Simulation summary

According to GGA-PBEsol, Ga2InAlS6 (R3) (uniaxial [11-20] strain of +3%) has a theoretical band gap Eg of 0.97 eV.

At the PBE+D3(BJ) level, VInP2I2 (P-6m2) ((0001) in-plane biaxial strain of +1%) shows a theoretical band gap Eg of 0.00 eV.

When BiSCl (Pnma) is measured, the band gap is 1.89 eV (SbSI type). At the GW (G₀W₀@PBE) level, demicheleite-(Cl) (BiSCl) (Pnma) (remark: doubtful: the step to a band edge, which was taken from another method's bands, may not hold here) shows a theoretical band gap Eg of 2.50 eV.

According to PW91, YInScN3 (P-3m1) has a theoretical band gap Eg of 0.59 eV.

According to RPBE, AlYSc2O6 (R3) has a theoretical band gap Eg of 4.43 eV.

At the GGA-PBEsol level, NiCo5Fe2 (P4/mmm) shows a theoretical band gap Eg of 0.00 eV.

According to PW91, MoTaS4 (Cm) ((100) in-plane biaxial strain of +1.5%) has a theoretical band gap Eg of 0.00 eV.

According to optB88-vdW, SnHfO3 (R-3) (-4.5% biaxial strain in the (0001) plane) has a theoretical band gap Eg of 2.21 eV.